yttrium scandium telluride YScTe2 (No. 166) by r2SCAN+rVV10 -> intraband plasma frequency 4.94 eV, root-mean-square Fermi velocity 6.26 ×10⁵ m/s, product of electrical resistivity ρ and carrier mean free path λ 13.3 ×10⁻¹⁶ Ω m², smallest principal plasma frequency 4.91 eV, maximum plasma frequency 4.96 eV, best-axis ρλ 13.2 ×10⁻¹⁶ Ω m²
Ca-Ni-Au compound Ca8NiAu2 (No. 12) by r²SCAN -> intraband plasma frequency 2.47 eV, root-mean-square Fermi velocity 3.46 ×10⁵ m/s, product of electrical resistivity ρ and carrier mean free path λ 30.0 ×10⁻¹⁶ Ω m², smallest principal plasma frequency 2.12 eV, maximum plasma frequency 2.70 eV, best-axis ρλ 25.6 ×10⁻¹⁶ Ω m²
Ti3Si (Pmmn) by r²SCAN -> intraband plasma frequency 2.55 eV, root-mean-square Fermi velocity 2.53 ×10⁵ m/s, product of electrical resistivity ρ and carrier mean free path λ 20.4 ×10⁻¹⁶ Ω m², smallest principal plasma frequency 2.35 eV, maximum plasma frequency 2.78 eV, best-axis ρλ 17.9 ×10⁻¹⁶ Ω m²
Zn-Al compound Zn5Al (No. 12) by r²SCAN -> intraband plasma frequency 10.31 eV, root-mean-square Fermi velocity 14.5 ×10⁵ m/s, product of electrical resistivity ρ and carrier mean free path λ 7.07 ×10⁻¹⁶ Ω m², smallest principal plasma frequency 9.44 eV, maximum plasma frequency 11.16 eV, best-axis ρλ 6.35 ×10⁻¹⁶ Ω m²
LaRhBi2 (P4/nmm) by r2SCAN+rVV10 -> intraband plasma frequency 4.27 eV, root-mean-square Fermi velocity 5.91 ×10⁵ m/s, product of electrical resistivity ρ and carrier mean free path λ 17.5 ×10⁻¹⁶ Ω m², smallest principal plasma frequency 2.87 eV, maximum plasma frequency 4.83 eV, best-axis ρλ 14.2 ×10⁻¹⁶ Ω m²
Y6C3S2 (No. 12) by r²SCAN -> intraband plasma frequency 2.21 eV, root-mean-square Fermi velocity 3.53 ×10⁵ m/s, product of electrical resistivity ρ and carrier mean free path λ 38.7 ×10⁻¹⁶ Ω m², smallest principal plasma frequency 2.03 eV, maximum plasma frequency 2.47 eV, best-axis ρλ 30.7 ×10⁻¹⁶ Ω m²
Ca2PtZn4Ge3 (P-4m2) by r²SCAN -> intraband plasma frequency 4.40 eV, root-mean-square Fermi velocity 7.13 ×10⁵ m/s, product of electrical resistivity ρ and carrier mean free path λ 19.4 ×10⁻¹⁶ Ω m², smallest principal plasma frequency 2.74 eV, maximum plasma frequency 5.02 eV, best-axis ρλ 14.9 ×10⁻¹⁶ Ω m²
Y6Si2TeS3 (C2/m) by r²SCAN -> intraband plasma frequency 3.49 eV, root-mean-square Fermi velocity 6.45 ×10⁵ m/s, product of electrical resistivity ρ and carrier mean free path λ 26.8 ×10⁻¹⁶ Ω m², smallest principal plasma frequency 2.79 eV, maximum plasma frequency 3.87 eV, best-axis ρλ 21.0 ×10⁻¹⁶ Ω m²
Ta-Nb-W compound Ta3Nb2W3 (No. 71) by r²SCAN -> intraband plasma frequency 6.90 eV, root-mean-square Fermi velocity 6.08 ×10⁵ m/s, product of electrical resistivity ρ and carrier mean free path λ 6.80 ×10⁻¹⁶ Ω m², smallest principal plasma frequency 5.70 eV, maximum plasma frequency 7.71 eV, best-axis ρλ 5.54 ×10⁻¹⁶ Ω m²
Fe-Ni-Rh-Ga compound FeNiRh4Ga2 (No. 123) by r²SCAN -> intraband plasma frequency 4.40 eV, root-mean-square Fermi velocity 3.94 ×10⁵ m/s, product of electrical resistivity ρ and carrier mean free path λ 16.4 ×10⁻¹⁶ Ω m², smallest principal plasma frequency 4.19 eV, maximum plasma frequency 4.51 eV, best-axis ρλ 14.4 ×10⁻¹⁶ Ω m²
Ba-Sn compound BaSn3 (No. 166) by r²SCAN -> intraband plasma frequency 3.19 eV, root-mean-square Fermi velocity 5.12 ×10⁵ m/s, product of electrical resistivity ρ and carrier mean free path λ 28.0 ×10⁻¹⁶ Ω m², smallest principal plasma frequency 2.65 eV, maximum plasma frequency 4.05 eV, best-axis ρλ 20.5 ×10⁻¹⁶ Ω m²
Sc-Pt-Al compound Sc2Pt3Al5 (No. 36) by r²SCAN -> intraband plasma frequency 3.52 eV, root-mean-square Fermi velocity 4.44 ×10⁵ m/s, product of electrical resistivity ρ and carrier mean free path λ 18.4 ×10⁻¹⁶ Ω m², smallest principal plasma frequency 1.75 eV, maximum plasma frequency 5.09 eV, best-axis ρλ 8.95 ×10⁻¹⁶ Ω m²
sodium lithium tin sulfide NaLiSn2S4 (No. 42) by r²SCAN -> intraband plasma frequency 3.54 eV, root-mean-square Fermi velocity 9.00 ×10⁵ m/s, product of electrical resistivity ρ and carrier mean free path λ 38.9 ×10⁻¹⁶ Ω m², smallest principal plasma frequency 1.58 eV, maximum plasma frequency 5.63 eV, best-axis ρλ 17.8 ×10⁻¹⁶ Ω m²
Y-Au-Ga compound Y2Au3Ga (No. 25) by r²SCAN -> intraband plasma frequency 4.19 eV, root-mean-square Fermi velocity 5.52 ×10⁵ m/s, product of electrical resistivity ρ and carrier mean free path λ 16.8 ×10⁻¹⁶ Ω m², smallest principal plasma frequency 3.59 eV, maximum plasma frequency 4.80 eV, best-axis ρλ 13.1 ×10⁻¹⁶ Ω m²
Ta-Nb-W compound Ta4Nb5W (No. 123) by r²SCAN -> intraband plasma frequency 7.69 eV, root-mean-square Fermi velocity 5.77 ×10⁵ m/s, product of electrical resistivity ρ and carrier mean free path λ 5.13 ×10⁻¹⁶ Ω m², smallest principal plasma frequency 6.51 eV, maximum plasma frequency 8.22 eV, best-axis ρλ 4.42 ×10⁻¹⁶ Ω m²
Ir2HfGa (P4/mmm) by r²SCAN -> intraband plasma frequency 5.01 eV, root-mean-square Fermi velocity 6.72 ×10⁵ m/s, product of electrical resistivity ρ and carrier mean free path λ 14.0 ×10⁻¹⁶ Ω m², smallest principal plasma frequency 2.76 eV, maximum plasma frequency 7.76 eV, best-axis ρλ 6.30 ×10⁻¹⁶ Ω m²
barium silver bismuth oxide BaAg2Bi2O6 (No. 12) by r²SCAN -> intraband plasma frequency 0.64 eV, root-mean-square Fermi velocity 2.95 ×10⁵ m/s, product of electrical resistivity ρ and carrier mean free path λ 369 ×10⁻¹⁶ Ω m², smallest principal plasma frequency 0.28 eV, maximum plasma frequency 0.87 eV, best-axis ρλ 210 ×10⁻¹⁶ Ω m²
NbCrIr6 (P-6m2) by r²SCAN -> intraband plasma frequency 4.38 eV, root-mean-square Fermi velocity 4.27 ×10⁵ m/s, product of electrical resistivity ρ and carrier mean free path λ 11.8 ×10⁻¹⁶ Ω m², smallest principal plasma frequency 3.88 eV, maximum plasma frequency 4.61 eV, best-axis ρλ 10.8 ×10⁻¹⁶ Ω m²
Pd-Zn-Al compound Pd2ZnAl8 (No. 12) by r²SCAN -> intraband plasma frequency 5.07 eV, root-mean-square Fermi velocity 8.87 ×10⁵ m/s, product of electrical resistivity ρ and carrier mean free path λ 18.1 ×10⁻¹⁶ Ω m², smallest principal plasma frequency 4.55 eV, maximum plasma frequency 5.73 eV, best-axis ρλ 14.3 ×10⁻¹⁶ Ω m²
Nb2NiIr5 (Amm2) by r²SCAN -> intraband plasma frequency 3.71 eV, root-mean-square Fermi velocity 3.81 ×10⁵ m/s, product of electrical resistivity ρ and carrier mean free path λ 15.8 ×10⁻¹⁶ Ω m², smallest principal plasma frequency 3.27 eV, maximum plasma frequency 4.11 eV, best-axis ρλ 13.2 ×10⁻¹⁶ Ω m²
Ba-Mg-Zn compound Ba2Mg15Zn2 (No. 166) by r²SCAN -> intraband plasma frequency 3.21 eV, root-mean-square Fermi velocity 4.46 ×10⁵ m/s, product of electrical resistivity ρ and carrier mean free path λ 23.1 ×10⁻¹⁶ Ω m², smallest principal plasma frequency 2.97 eV, maximum plasma frequency 3.65 eV, best-axis ρλ 18.1 ×10⁻¹⁶ Ω m²
HoRhGe (Pnma) by r²SCAN -> intraband plasma frequency 3.11 eV, root-mean-square Fermi velocity 4.24 ×10⁵ m/s, product of electrical resistivity ρ and carrier mean free path λ 22.5 ×10⁻¹⁶ Ω m², smallest principal plasma frequency 2.68 eV, maximum plasma frequency 3.58 eV, best-axis ρλ 16.4 ×10⁻¹⁶ Ω m²
Mg-Rh compound Mg6Rh5 (No. 71) by r²SCAN -> intraband plasma frequency 4.55 eV, root-mean-square Fermi velocity 5.36 ×10⁵ m/s, product of electrical resistivity ρ and carrier mean free path λ 13.7 ×10⁻¹⁶ Ω m², smallest principal plasma frequency 3.89 eV, maximum plasma frequency 4.86 eV, best-axis ρλ 11.6 ×10⁻¹⁶ Ω m²
lanthanum scandium platinum silicide La2ScPt4Si3 (No. 115) by r²SCAN -> intraband plasma frequency 3.47 eV, root-mean-square Fermi velocity 3.33 ×10⁵ m/s, product of electrical resistivity ρ and carrier mean free path λ 16.8 ×10⁻¹⁶ Ω m², smallest principal plasma frequency 2.52 eV, maximum plasma frequency 3.86 eV, best-axis ρλ 13.7 ×10⁻¹⁶ Ω m²